First-principles data

Within r2SCAN, Ta_i in ordered AlSb0.125As0.875 [F-43m, no. 216] (ordered phase of the alloy) is found to have a Ta–Al nearest-neighbour bond length for charge +2 of 2.69 angstrom, a Ta–Al nearest-neighbour bond length for charge +1 of 2.62 angstrom and a Ta–Al nearest-neighbour bond length for charge 0 of 2.56 angstrom.
Ta_i in ordered In0.25Al0.75As [P-43m, no. 215] (ordered phase of the alloy) was studied in HSE06, where its Ta–Al nearest-neighbour bond length for charge +2 equals 2.71 angstrom, its Ta–Al nearest-neighbour bond length for charge +1 equals 2.62 angstrom, its Ta–Al nearest-neighbour bond length for charge 0 equals 2.63 angstrom and its Ta–Al nearest-neighbour bond length for charge -1 equals 2.60 angstrom.